Computed values

At the r2SCAN+rVV10 level, the reaction [C5H9O2]* + Ru(EtCp)2 → EtCp* + [C5H9O2]Ru(EtCp) (Ru(EtCp)2 = bis(ethylcyclopentadienyl)ruthenium) at a full inhibitor layer of pivalic acid (bound by tBuCOOH + OH* → C5H9O2* + H2O; 0.7 per nm²) on SiOCH, modeled as methylated amorphous SiO₂ with 2.8 Si-CH₃ and 1.4 OH per nm² (1.45 nm² cell) (remark: not checked against measurements; one patch of a glass that a learned potential made; the slab may have a lower form) shows an overall reaction energy, separated reactants to separated products of 2.90 eV.